Simulation summary

Crystal	Symmetry	System	Functional	Result
Ge2H8N2	P21/c	2 GPa	DD-r2SCANH	calculated smallest direct gap 5.478 eV
Ca2LuAgTe4	P2/m	-	r²SCAN	calculated smallest direct gap 1.254 eV
RbK7O4	Imm2	-	r²SCAN	calculated smallest direct gap 0.926 eV
Sr3MoO6	C2/m	[010] axis strained uniaxially by -1.5%	HSE	calculated smallest direct gap 3.889 eV; energy relative to the unstrained cell 1.413 meV/atom; uniaxial stress, positive in tension -1.936 GPa
GaBN2	P3m1	-	QSGW	calculated smallest direct gap 5.571 eV
YAuOS	Cmme	biaxially strained by +1% in the (001) plane	rVV10	calculated smallest direct gap 0.487 eV
ZnSiO3	Ibam	-1% uniaxial strain along [001]	HSE	calculated smallest direct gap 5.602 eV
Sc2In2P3F3	C2	-	sX-LDA	calculated smallest direct gap 0.988 eV